The reaction [C4H9S]* + CCTBA → [C4H9S]Co2(CO)5(C6H10)* + CO (CCTBA = dicobalt hexacarbonyl tert-butylacetylene) at a full inhibitor layer of butanethiol (bound by BuSH → C4H9S* + ½ H2; 5.6 per nm²), less one molecule per cell, on pristine (100) surface of TiN (1.78 nm² cell, gas at 10 Pa) was studied in transition-state theory on optB88-vdW//r2SCAN+rVV10 (remark: not checked against measurements; a structure isn't fully relaxed; from a constrained structure, not a true saddle; the reference layer relaxed to a lower form; with estimated vibrations), where its decadic logarithm of the reaction probability per incident molecule at 250 °C equals -42.7.
Within transition-state theory on rev-vdW-DF2//r2SCAN+rVV10, the reaction C4H11O3Si* + H2O → Si(nBu)(OH)3 + OH* at a full inhibitor layer of butyltrihydroxysilane (bound by Si(nBu)(OH)3 → SiC4H11O3* + ½ H2; 5.1 per nm²) on clean Ru(0001) (1.57 nm² cell, gas at 10 Pa) (remark: r2SCAN+rVV10 missed its lab check on layers' densities and losses; a lower path may exist; an upper limit) is found to have a decadic logarithm of the reaction probability per incident molecule at 250 °C of -9.7.
The reaction Hf(NO3)4 → HfN2O7* + NO2* + NO3* (in which further bonds part too) on bare cubic TaN(100), distorted (1.54 nm² cell, gas at 10 Pa) was studied in transition-state theory on optB88-vdW//r2SCAN+rVV10 (remark: r2SCAN+rVV10 missed its lab check on sticking probabilities; a lower, reacted state exists; a structure isn't fully relaxed; an upper limit; its electronic state is in doubt; no saddle was found; the ideal slab's distortion is peculiar to this cell), where its decadic logarithm of the reaction probability per incident molecule at 250 °C equals 0.0.
Within transition-state theory on rev-vdW-DF2//r2SCAN+rVV10, the reaction [C4H9S]* + Hf(NMe2)4 → NMe2* + [C4H9S]Hf(NMe2)3 (Hf(NMe2)4 = tetrakis(dimethylamido)hafnium) at a full inhibitor layer of butanethiol (bound by BuSH → C4H9S* + H*; 4.4 per nm²), less one molecule per cell, on NiSi(010) (bare, space group Pnma, shortest axis b) (1.13 nm² cell, gas at 10 Pa) (remark: not checked against measurements; from a constrained structure, not a true saddle; the reference layer relaxed to a lower form; the slab has a lower form; with estimated vibrations) is found to have a decadic logarithm of the reaction probability per incident molecule at 250 °C of -28.5.
The reaction O-H* + HfCl4 → O-HfCl3* + HCl at a full inhibitor layer of trimethoxy(propyl)silane (bound by Si(nPr)(OMe)3 + H* → SiC5H13O2* + CH4O; 2.0 per nm²) on a-TiO$_{2}$ (4.1 OH/nm²) (1.46 nm² cell, gas at 10 Pa) was studied in transition-state theory on rev-vdW-DF2//r2SCAN+rVV10 (remark: not checked against measurements; from a constrained structure, not a true saddle; one patch of a glass that a learned potential made; the rate leaves out the wait in a deeper state, so may be far too fast; the top may be a constrained point on the way into the layer; with estimated vibrations), where its decadic logarithm of the reaction probability per incident molecule at 250 °C equals -1.9.
The reaction Mo(C6H6)2 → C12H11Mo* + H* (by C-H scission) at a full inhibitor layer of aniline (bound by aniline → C6H6N* + ½ H2; 2.7 per nm²) on clean W(110) (1.48 nm² cell, gas at 10 Pa) was studied in transition-state theory on r2SCAN+rVV10 (remark: not checked against measurements; a structure isn't fully relaxed; the inhibitors move aside, over an unknown barrier; with estimated vibrations), where its decadic logarithm of the reaction probability per incident molecule at 250 °C equals -6.3.
The reaction C4H7O* + H2 → butanal + H* at a full inhibitor layer of butanal (bound by butanal → C4H7O* + ½ H2; 5.4 per nm²) on clean Pt(111) (1.67 nm² cell, gas at 10 Pa) was studied in transition-state theory on r2SCAN+rVV10 (remark: this method missed its lab check on layers' densities and losses; a barrierless path may exist; a higher saddle may lie on the way; an unconfirmed saddle), where its decadic logarithm of the reaction probability per incident molecule at 250 °C equals -7.2.
The reaction [C4H9S]* + Cu(hfac)2 → hfac* + [C4H9S]Cu(hfac) (Cu(hfac)2 = bis(hexafluoroacetylacetonato)copper) at a full inhibitor layer of butanethiol (bound by BuSH → C4H9S* + ½ H2; 6.1 per nm²), less one molecule per cell, on clean Cu(111) (1.48 nm² cell, gas at 10 Pa) was studied in transition-state theory on rev-vdW-DF2//r2SCAN+rVV10 (remark: not checked against measurements; a surface atom is drawn up, over an unknown barrier; from a constrained structure, not a true saddle; with estimated vibrations), where its decadic logarithm of the reaction probability per incident molecule at 250 °C equals -19.1.